DFT results

PBEsol+DMFT at 600 K, paramagnetic run on calcium manganese titanium oxide (CaMn3Ti4O12) (Im-3) finished: instantaneous local moment (DFT+DMFT) = 4.805 μ_B, long-lived local magnetic moment (DMFT) = 4.78 μ_B, paramagnetic DMFT band gap = 1.5 eV
r2SCAN+DMFT at 600 K, paramagnetic run on CaNiBN (P4/nmm) finished: instantaneous local moment (DFT+DMFT) = 0.780 μ_B, long-lived local magnetic moment (DMFT) = 0.01 μ_B, paramagnetic DMFT band gap = 0.0 eV